Computed values

ωB97X-D3(BJ) run on gaseous As(SiH3)2⁻, singlet, anion of: bis(silyl)arsenic finished: As–Si distance (center to ligand) = 2.281 Å, Si–As–Si valence angle = 90 degrees